Simulation summary

Task: estimate the DFT-PBEsol result for LiNi2Al4 (P4/mmm).
Answer: square-wire resistivity ρ (w = 8 nm, T = 300 K) 15.4 micro-ohm cm

Q: What does DFT-PBEsol give for FeSi-type AuBe?
A: The square-wire resistivity ρ (w = 8 nm, T = 300 K) is 43.2 micro-ohm cm.

Q: What does DFT-PBEsol give for Li₂PdGa (No. 216)?
A: The square-wire resistivity ρ (w = 8 nm, T = 300 K) is 19.7 micro-ohm cm.

Q: What does DFT-PBEsol give for HfH (No. 166)?
A: The square-wire resistivity ρ (w = 8 nm, T = 300 K) is 46.0 micro-ohm cm.

Task: estimate the DFT-PBEsol result for Ca₂YbTl₂H₂ (No. 139).
Answer: square-wire resistivity ρ (w = 8 nm, T = 300 K) 20.5 micro-ohm cm

Q: What does DFT-PBEsol give for La2CI (P63/mmc)?
A: The square-wire resistivity ρ (w = 8 nm, T = 300 K) is 48.8 micro-ohm cm.

Task: estimate the DFT-PBEsol result for Sr₂Ga₂I (No. 166).
Answer: square-wire resistivity ρ (w = 8 nm, T = 300 K) 103.4 micro-ohm cm

Q: What does DFT-PBEsol give for B2 PdBe (No. 221)?
A: The square-wire resistivity ρ (w = 8 nm, T = 300 K) is 24.2 micro-ohm cm.

Q: What does DFT-PBEsol give for AcB₆ (No. 221)?
A: The square-wire resistivity ρ (w = 8 nm, T = 300 K) is 26.9 micro-ohm cm.

Q: What does DFT-PBEsol give for Ca₂N (No. 164)?
A: The square-wire resistivity ρ (w = 8 nm, T = 300 K) is 26.7 micro-ohm cm.

Task: estimate the DFT-PBEsol result for Ti₂H₃ (No. 115).
Answer: square-wire resistivity ρ (w = 8 nm, T = 300 K) 45.7 micro-ohm cm and phonon-limited resistivity–density product at 300 K 132.6 μΩ cm g/cm³

Task: estimate the DFT-PBEsol result for LiSrAuBiAs (P4/nmm).
Answer: square-wire resistivity ρ (w = 8 nm, T = 300 K) 47.6 micro-ohm cm

Task: estimate the DFT-PBEsol result for LiZr₂GaAl₄ (No. 123).
Answer: square-wire resistivity ρ (w = 8 nm, T = 300 K) 33.3 micro-ohm cm

Task: estimate the DFT-PBEsol result for KSr₂Cu₂ (No. 187).
Answer: square-wire resistivity ρ (w = 8 nm, T = 300 K) 27.1 micro-ohm cm

Task: estimate the DFT-PBEsol result for LiPt2In4 (P4/mmm).
Answer: square-wire resistivity ρ (w = 8 nm, T = 300 K) 18.8 micro-ohm cm

Task: estimate the DFT-PBEsol result for KCu₂S₂ (No. 164).
Answer: square-wire resistivity ρ (w = 8 nm, T = 300 K) 43.6 micro-ohm cm

Q: What does DFT-PBEsol give for HfSi (No. 63)?
A: The square-wire resistivity ρ (w = 8 nm, T = 300 K) is 33.1 micro-ohm cm.

Task: estimate the DFT-PBEsol result for HfNbN₂ (No. 194).
Answer: square-wire resistivity ρ (w = 8 nm, T = 300 K) 33.7 micro-ohm cm

Q: What does DFT-PBEsol give for ZrSnTe (No. 129)?
A: The square-wire resistivity ρ (w = 8 nm, T = 300 K) is 64.4 micro-ohm cm.

Task: estimate the DFT-PBEsol result for Ti₂InC MAX phase.
Answer: square-wire resistivity ρ (w = 8 nm, T = 300 K) 18.3 micro-ohm cm

Q: What does DFT-PBEsol give for ZrCuSiAs (No. 129)?
A: The square-wire resistivity ρ (w = 8 nm, T = 300 K) is 49.8 micro-ohm cm.

Task: estimate the DFT-PBEsol result for La₂TeI₂ (No. 166).
Answer: square-wire resistivity ρ (w = 8 nm, T = 300 K) 64.9 micro-ohm cm

Task: estimate the DFT-PBEsol result for ThIrAu (No. 139).
Answer: square-wire resistivity ρ (w = 8 nm, T = 300 K) 21.3 micro-ohm cm

Task: estimate the DFT-PBEsol result for PtTe₂ (No. 164).
Answer: square-wire resistivity ρ (w = 8 nm, T = 300 K) 38.6 micro-ohm cm

Task: estimate the DFT-PBEsol result for TcRh₃ (No. 194).
Answer: square-wire resistivity ρ (w = 8 nm, T = 300 K) 12.4 micro-ohm cm

Q: What does DFT-PBEsol give for MgTi4C2S (P-6m2)?
A: The square-wire resistivity ρ (w = 8 nm, T = 300 K) is 27.8 micro-ohm cm.

Task: estimate the DFT-PBEsol result for YRu₂Si₂ (No. 139).
Answer: square-wire resistivity ρ (w = 8 nm, T = 300 K) 20.6 micro-ohm cm

Q: What does DFT-PBEsol give for LaRuGeH (No. 129)?
A: The square-wire resistivity ρ (w = 8 nm, T = 300 K) is 74.6 micro-ohm cm.

Task: estimate the DFT-PBEsol result for ThTe (No. 187).
Answer: square-wire resistivity ρ (w = 8 nm, T = 300 K) 52.2 micro-ohm cm

Q: What does DFT-PBEsol give for ScNiPH (No. 187)?
A: The square-wire resistivity ρ (w = 8 nm, T = 300 K) is 27.2 micro-ohm cm.

Q: What does DFT-PBEsol give for CoNiSi₄ (No. 123)?
A: The square-wire resistivity ρ (w = 8 nm, T = 300 K) is 24.6 micro-ohm cm.

Task: estimate the DFT-PBEsol result for Ti₂NbGaB₄ (No. 156).
Answer: square-wire resistivity ρ (w = 8 nm, T = 300 K) 46.7 micro-ohm cm